Simulation summary

crystal & symmetry & method & result \\
\hline
hexagonal Hf₃Co₂Au₃ & P-62m, #189 & DFT-r2SCAN & density of states N(E) averaged over approximately EF ± 0.2 eV 0.544 states/eV per atom \\
hexagonal Ca₃Mg₃In₂Ga & P-62m, #189 & DFT-PBEsol & softest optical mode frequency at q = 0 (negative if unstable) 82.10 cm⁻¹ \\